DFT results

optB88-vdW//rev-vdW-DF2 run on the reaction CH3C(CH2)N* + O* → CH3C(CH)N* + OH* on Ni(111) (remark: not checked against measurements) finished: reaction energy with each species adsorbed separately = 0.26 eV
HSE06 ΔSCF on r2SCAN geometries run on amorphous InGaZnO4, Zn atom (neighbours O at 1.90, 1.97 and 2.03 Å; H at 1.65 Å; nearest metal Ga at 2.97 Å; 1.65 Å from the defect) at an O vacancy holding two H (charge +2; as one H on metal and a hydroxyl; the missing O was bonded to 3 In and 1 Zn; nearest metals Zn at 1.7 Å, In at 2.2 Å, In at 2.3 Å, In at 2.5 Å and Zn at 3.0 Å) (remark: not checked against measurements; a learned potential made the glass; without the cell's charged background, about 0.2 eV higher per unit of positive charge) finished: Zn 2p core-level shift (CLS) from the mean Zn binding energy in the pristine film = 0.55 eV
ωB97M-V//ωB97X-D3(BJ) run on the gas-phase reaction MoO2Br2 + Si(OSiH3)3 → MoO2Br + SiBr(OSiH3)3, second reactant: a molecular model of an E′ centre, which is a threefold Si with an unpaired electron; surface modeled: silica finished: Eckart tunneling coefficient of the highest-lying transition state at 100 °C = 1, Eckart tunneling coefficient of the highest-lying transition state at 200 °C = 1, Eckart tunneling coefficient of the highest-lying transition state at 300 °C = 1, Eckart tunneling coefficient of the highest-lying transition state at 400 °C = 1
r2SCAN+rVV10 run on 5-layer stack of BN in Ab Ca Ac Ca Ab stacking, stacking listed bottom to top, anions in uppercase finished: out-of-plane distance between the interfacial atomic planes of layers 1 and 2 from the bottom = 3.275 angstrom, out-of-plane distance between the interfacial atomic planes of layers 2 and 3 from the bottom = 3.269 angstrom, out-of-plane distance between the interfacial atomic planes of layers 3 and 4 from the bottom = 3.269 angstrom, out-of-plane distance between the interfacial atomic planes of layers 4 and 5 from the bottom = 3.275 angstrom
rev-vdW-DF2 run on bare Co(0001) substrate, ordered monolayer of the amine C8H19N (R-NH2 → RNH2*, R = octyl), areal density 4.76 nm⁻², 1-molecule supercell (remark: this kind of calculation missed its lab check) finished: z_max(molecules) − z_max(uncoated surface), excluding H atoms = 10.7 angstrom
B2GP-PLYP-D3(BJ)//ωB97X-D3(BJ) run on gas-phase ion-pair formation e⁻ + IrCp(CO)(py) → IrCp(CO)⁻ + pyridine⁺ + e⁻, py: pyridine (remark: not checked against measurements) finished: 0 K thermochemical threshold energy = 9.45 eV
transition-state theory on r2SCAN+rVV10 run on otherwise hydrogen-covered InN(0001) surface, reaction In(CH3)3(g) + NH2* → NH(In(CH3)2)* + CH4(g) (exchange with a surface group; the two bonds swap partners) at a surface In atom, H coverage of 3/4 monolayer, adjacent In-H group, surface supercell of 1.30 nm² (remark: not checked against measurements; a lower path may exist; the surface rearranged as it relaxed) finished: log10 of the number of barrier crossings per second per free site from the gas at 1 Torr, 400 °C = -3.7, log10 of the number of barrier crossings per second per free site from the gas at 1 Torr, 550 °C = -3.0, log10 of the number of barrier crossings per second per free site from the gas at 1 Torr, 700 °C = -2.5, log₁₀ of the first-order rate constant for reaction from the adsorbed state, in s⁻¹, at 400 °C = 4.7, log₁₀ of the first-order rate constant for reaction from the adsorbed state, in s⁻¹, at 550 °C = 6.0, log₁₀ of the first-order rate constant for reaction from the adsorbed state, in s⁻¹, at 700 °C = 7.0
ωB97M-V//ωB97X-D3(BJ) run on dissociation of ZrH2F2⁻ into ZrHF2⁻ and H in the gas phase (remark: not checked against measurements) finished: dissociation energy D_0 = 3.14 eV